r2SCAN meta-GGA predicts that MgHf (P-3m1, #164) has a V/N of 22.6 Å³ per atom.

r2SCAN+rVV10 predicts that Co(C10H8N2)(C2O4) (C2) has a V/N of 12.1 Å³ per atom.